Calculations on the (1 0 0) SnY5Se4 surface [No. 87] (4.6 Å thick film) with DFT-PBEsol (remark: doubtful) yield a density of states within about 0.2 eV of the Fermi level of 0.488 states/eV per atom.
With DFT-PBEsol, we obtain for the (0 0 1) SnNbTi2 surface [No. 63] (4.7 Å thick film) (remark: doubtful: the cells may differ in a second way, such as a distortion that only some of them made, so their differences needn't come from the stated change) a density of states within about 0.2 eV of the Fermi level of 1.218 states/eV per atom.
With DFT-PBEsol, we obtain for the (0 0 1) Zn2Pt2Ti surface [No. 12] (4.4 Å thick film) a density of states within about 0.2 eV of the Fermi level of 0.669 states/eV per atom.
With optB88-vdW, we obtain for the (110) surface of NbV2Mo [P4/mmm] (4.3 Å film) a density of states within about 0.2 eV of the Fermi level of 1.610 states/eV per atom.
With DFT (LDA), we obtain for Au2GeSb [No. 166] a density of states within about 0.2 eV of the Fermi level of 0.422 states/eV per atom and a mean Fermi velocity of 10.27 10⁵ m/s.
With DFT-r2SCAN, we obtain for the (100) surface of MgMnGe [P4/nmm] (5.7 Å film) a density of states within about 0.2 eV of the Fermi level of 0.537 states/eV per atom, a spin polarisation near the Fermi level of -13.71 % and a largest spin moment on one atom of 3.473 μB.
Calculations on a (001) film of calcium ruthenium trioxide (around 8 Å in thickness) with DFT (LDA) yield a density of states within about 0.2 eV of the Fermi level of 0.695 states/eV per atom, a spin polarisation near the Fermi level of -8.35 % and a largest spin moment on one atom of 1.106 μB.
Calculations on the (1 0 0) ZnMgSrGe2 surface [No. 119] (8.8 Å thick film) with DFT-HSE06 yield a density of states within about 0.2 eV of the Fermi level of 0.250 states/eV per atom.
With DFT-r2SCAN, we obtain for a (110) film of FeIr4Zn (about 8 Å thick) (remark: not the ground state) a density of states within about 0.2 eV of the Fermi level of 0.997 states/eV per atom, a spin polarisation near the Fermi level of 0.79 % and a largest spin moment on one atom of 3.341 μB.
With DFT-r2SCAN, we obtain for the (11-20) GaTi6N surface [No. 148] (11.5 Å thick film) a density of states within about 0.2 eV of the Fermi level of 1.076 states/eV per atom.
With DFT-PBEsol, we obtain for the (1 1 0) Pd3Se surface [No. 63] (9.1 Å thick film) a density of states within about 0.2 eV of the Fermi level of 0.683 states/eV per atom.
With r²SCAN+SOC, we obtain for the (1 1 0) GaBa5 surface [No. 123] (8.8 Å thick film) a density of states within about 0.2 eV of the Fermi level of 1.473 states/eV per atom.
With optB88-vdW, we obtain for the (1 0 0) Co5Ti surface [No. 65] (5.2 Å thick film) (remark: doubtful) a density of states within about 0.2 eV of the Fermi level of 1.562 states/eV per atom, a spin polarisation near the Fermi level of -65.17 % and a largest spin moment on one atom of 1.672 μB.
With DFT-HSE06, we obtain for the (1 0 0) Pd7V5 surface [No. 12] (12.2 Å thick film) (remark: doubtful: the cells may be in different spin or electronic states, so their differences needn't come from the stated change) a density of states within about 0.2 eV of the Fermi level of 0.650 states/eV per atom.
Calculations on the (1 0 0) Rh2BaGeP surface [No. 107] (8.0 Å thick film) with HSE12s+SOC yield a density of states within about 0.2 eV of the Fermi level of 0.348 states/eV per atom.
With DFT-PBEsol, we obtain for the (10-11) surface of Co2Ag [P-3m1] (8.9 Å film) a density of states within about 0.2 eV of the Fermi level of 0.925 states/eV per atom, a spin polarisation near the Fermi level of -61.62 % and a largest spin moment on one atom of 1.804 μB.
Calculations on the (0 1 0) NiPt5 surface [No. 65] (5.8 Å thick film) with DFT-r2SCAN yield a density of states within about 0.2 eV of the Fermi level of 1.194 states/eV per atom, a spin polarisation near the Fermi level of -33.33 % and a largest spin moment on one atom of 1.138 μB.
Calculations on the (001) surface of La5Ir2 [C2/c] (10.9 Å film) with optB88-vdW yield a density of states within about 0.2 eV of the Fermi level of 1.154 states/eV per atom.
Calculations on the (110) surface of BaCaZn [P4/mmm] (10.9 Å film) with r²SCAN+SOC yield a density of states within about 0.2 eV of the Fermi level of 1.007 states/eV per atom.
With r²SCAN+SOC, we obtain for the (110) surface of Ba2SrGa [P4/mmm] (14.5 Å film) a density of states within about 0.2 eV of the Fermi level of 0.859 states/eV per atom.
Calculations on the (110) surface of BaCa2Au2 [Cmc21] (8.3 Å film) with DFT-HSE06 (remark: doubtful) yield a density of states within about 0.2 eV of the Fermi level of 0.639 states/eV per atom.
With HSEsol, we obtain for the (1 1 0) MoV3 surface [No. 63] (9.8 Å thick film) a density of states within about 0.2 eV of the Fermi level of 0.919 states/eV per atom.
With DFT-PBEsol, we obtain for a (100) film of RhVAs (around 12 Å in thickness) (remark: doubtful) a density of states within about 0.2 eV of the Fermi level of 0.681 states/eV per atom, a spin polarisation near the Fermi level of 19.57 % and a largest spin moment on one atom of 0.934 μB.
With WC, we obtain for OsLaGe3 [No. 107] a density of states within about 0.2 eV of the Fermi level of 0.382 states/eV per atom.
Calculations on the (1 0 1) AgPd4Ca5 surface [No. 123] (10.3 Å thick film) with DFT-HSE06 yield a density of states within about 0.2 eV of the Fermi level of 0.406 states/eV per atom.
Calculations on the (1 1 0) Al2CuNiRu surface [No. 107] (6.3 Å thick film) with HISS yield a density of states within about 0.2 eV of the Fermi level of 0.310 states/eV per atom.
With DFT-r2SCAN, we obtain for the (1 1 0) FeRu2Nb surface [No. 123] (8.8 Å thick film) a density of states within about 0.2 eV of the Fermi level of 0.716 states/eV per atom, a spin polarisation near the Fermi level of -5.77 % and a largest spin moment on one atom of 3.412 μB.
Calculations on the (10-10) SnPdU surface [No. 194] (8.5 Å thick film) with DFT-HSE06 yield a density of states within about 0.2 eV of the Fermi level of 0.423 states/eV per atom, a spin polarisation near the Fermi level of 17.72 % and a largest spin moment on one atom of 2.443 μB.
With DFT-HSE06, we obtain for a (010) film of Al4RhIr (around 7 Å in thickness, indices relative to the ordered structure's axes, outermost Al exchanged for Pt) a density of states within about 0.2 eV of the Fermi level of 0.439 states/eV per atom.
Calculations on the (11-20) surface of CaPtAl2 [R3m] (10.8 Å film) with DFT-r2SCAN (remark: doubtful) yield a density of states within about 0.2 eV of the Fermi level of 0.400 states/eV per atom.
With DFT-r2SCAN, we obtain for a (100) film of Sc2AlN3 (about 11 Å thick ({211} on the underlying cubic axes), with In for the outermost Sc) a density of states within about 0.2 eV of the Fermi level of 0.429 states/eV per atom.
Calculations on La3Sb [No. 221] with DFT-r2SCAN yield a density of states within about 0.2 eV of the Fermi level of 1.173 states/eV per atom and a mean Fermi velocity of 4.122 10⁵ m/s.